First-principles data

(100)-oriented germanium-III surface, 11.9 Å thick hydrogen-passivated film by r²SCAN -> ionization potential 5.08 eV
Sc2PtSn, (110) film, about 9 Å thick (on the ordered crystal's own axes), with Zr for the outermost Sc by GGA-PBEsol -> work function 3.94 eV
Sc4AsSe4 in I4/m by GAM -> volume 23.5 Å³ per atom
As2CaGe2 in R-3m, nanosheet, 3 monolayers by r²SCAN+rVV10 -> mean distance to the nearest neighbour 2.660 Å, height between the outermost atoms 23.02 Å, mean spacing of the layers 8.311 Å
CsI3KNa in C2/m by MACE-MPA-0 (machine-learned potential) -> bulk modulus 11 GPa
zincblende cadmium(II) sulfide, Sr dopant on a Cd site (Sr(Cd)), 1 out of 16 by HSE -> calculated widest gap near the Fermi level 2.284 eV, calculated gap between filled and empty levels 2.284 eV [lab value: undoped CdS (sphalerite, F-43m): band gap = 2.42 eV (298 K)]
IrF3 in R-3c, (11-20) surface, 9.9 Å film by r²SCAN -> ionization potential 7.16 eV
AgAuCuGa2 in Fmm2 by HSE -> calculated band gap 0.00 eV
AuBaGa2, slab model of the (001) surface, approximately 14 Å thick, indexed in the unit cell of the ordered structure by GGA-PBEsol -> work function 3.31 eV
(001)-oriented CrGa5Ti6 surface in Immm, film thickness 12.0 Å by PBEsol+DMFT -> calculated band gap 0.00 eV
BaO3Sb in C2/m by r²SCAN+rVV10 (remark: doubtful) -> mean electron mass 0.27 electron masses
CaNi3Si2 in P6/mmm, neutral Si vacancy defect (Vac(Si)), 36-site supercell by r²SCAN -> mean outward shift of the defect site's first shell of neighbours 0.017 Å, largest shift of a host atom 0.172 Å